1. LaSnSe in I4/mmm, (100) surface plane, 6.3 Å slab: r2SCAN+SOC density of states within about 0.2 eV of the Fermi level 0.527 states/eV per atom
2. LaRhNiGa2 in P4/nmm, (100) surface, 8.5 Å film: BEEF-vdW density of states within about 0.2 eV of the Fermi level 0.753 states/eV per atom
3. CaMn4Ge6 in I-42m, (001) surface plane, 4.4 Å slab: PBEsol density of states within about 0.2 eV of the Fermi level 0.762 states/eV per atom, spin polarisation near the Fermi level -9.26 %, largest spin moment on one atom 2.217 μB
4. Pd8Cu in I4/mmm, (110) surface plane, 17.3 Å slab: HSE06 density of states within about 0.2 eV of the Fermi level 0.867 states/eV per atom